DFT results

According to hybrid DFT (HSE06), Se substituting for P (site 5 of 5) in Ba2P7I [P21/m] (1 in 28) has a lattice constant a of 6.388 Å, a lattice constant b of 7.013 Å, a lattice constant c of 12.22 Å, a mean distance from the doped site to its 3 nearest neighbours of 2.637 Å and a change in volume per atom of 0.372 %.